formula, case, method, remark, result
a free-standing (110) film of 8 cation layers cut from monoclinic (P21/c) ZrO2, with 1 × (3 O replaced by 2 N) on each face per 39 Å² cell, r2SCAN+rVV10, not checked against measurements, "interlayer relaxation between cation layers 1 and 2 relative to the bulk (numbered from the surface, averaged over both faces) -3.7 %; interlayer relaxation between cation layers 2 and 3 relative to the bulk (numbered from the surface, averaged over both faces) -2.5 %; interlayer relaxation between cation layers 3 and 4 relative to the bulk (numbered from the surface, averaged over both faces) 2.5 %; interlayer relaxation between cation layers 4 and 5 relative to the bulk (numbered from the surface, averaged over both faces) -0.6 %"
"substrate-free HfO2 film 5 cation layers thick, cut parallel to the (111) plane of the monoclinic P21/c crystal", "1 H2O(ads) per side per cell, cell area 49 Å²", r2SCAN+rVV10, not checked against measurements, "interlayer relaxation between cation layers 1 and 2 relative to the bulk (numbered from the surface, averaged over both faces) 0.2 %; interlayer relaxation between cation layers 2 and 3 relative to the bulk (numbered from the surface, averaged over both faces) 0.3 %"